The reaction [C5HF6O2]* + Ru(tmm)(CO)3 → [C5HF6O2]Ru(tmm)(CO)2* + CO (Ru(tmm)(CO)3 = tricarbonyl(trimethylenemethane)ruthenium) at a full inhibitor layer of hexafluoroacetylacetone (enol) (bound by Hhfac + NH2* → C5HO2F6* + NH3; 1.7 per nm²), less one molecule per cell, on non-crystalline Si3N4 with 4.3 surface NH2 and 4.3 surface NH per square nanometer (1.16 nm² cell, gas at 10 Pa) was studied in transition-state theory on HSE06-D3(BJ)//r2SCAN+rVV10 (remark: not checked against measurements; its edge-sharing tetrahedra may be unusually reactive; one patch of a glass that a learned potential made; the slab has a lower form; with estimated vibrations), where its log10(k/s⁻¹) from the adsorbed state at 250 °C equals -6.4. The reaction O-[C4H12NSi]* + CoCp2 → O-Co(C5H5)* + [C4H12NSi]C5H5 (CoCp2 = bis(cyclopentadienyl)cobalt) at a full inhibitor layer of bis(dimethylamino)dimethylsilane (bound by SiMe2(NMe2)2 + H* → SiC4H12N* + C2H7N; 2.1 per nm²), less one molecule per cell, on amorphous SiO2 with 4.1 OH per nm² (1.45 nm² cell, gas at 10 Pa) was studied in transition-state theory on rev-vdW-DF2//r2SCAN+rVV10 (remark: not checked against measurements; from a constrained structure, not a true saddle; one patch of a glass that a learned potential made; the reference layer relaxed to a lower form; the slab has a lower form; with estimated vibrations), where its log10(k/s⁻¹) from the adsorbed state at 250 °C equals -20.0. Within transition-state theory on rev-vdW-DF2//r2SCAN+rVV10, the reaction O-H* + Hf(NMe2)4 → O-Hf(NMe2)3* + HNMe2 (Hf(NMe2)4 = tetrakis(dimethylamido)hafnium) at a full inhibitor layer of hexanethiol (bound by HexSH + OH* → C6H13S* + H2O; 4.2 per nm²) on a-HfO2 with an OH site density of 6.7 sites/nm² (1.19 nm² cell, gas at 10 Pa) (remark: not checked against measurements; a higher saddle may lie on the way; from a constrained structure, not a true saddle; one patch of a glass that a learned potential made; the top may be a constrained point on the way into the layer; with estimated vibrations) is found to have a log10(k/s⁻¹) from the adsorbed state at 250 °C of -23.7. The reaction [C4H10O3P]H* + RuCp2 → [C4H10O3P]Ru(C5H5)* + CpH (RuCp2 = bis(cyclopentadienyl)ruthenium) at a full inhibitor layer of butylphosphonic acid (bound by BuPO3H2 → PC4H10O3* + ½ H2; 5.7 per nm²), less one molecule per cell, on bare Ru(0001) (1.57 nm² cell, gas at 10 Pa) was studied in transition-state theory on rev-vdW-DF2//r2SCAN+rVV10 (remark: not checked against measurements; from a constrained structure, not a true saddle; the reference layer relaxed to a lower form; with estimated vibrations), where its log10(k/s⁻¹) from the adsorbed state at 250 °C equals -19.9.